Computed values

Q: What does r2SCAN give for Ge13C in I-4m2?
A: The lattice constant a is 3.905 Å, the lattice constant c is 38.76 Å, the density is 5.372 g/cm³ and the mean distance to the nearest neighbour is 2.380 Å.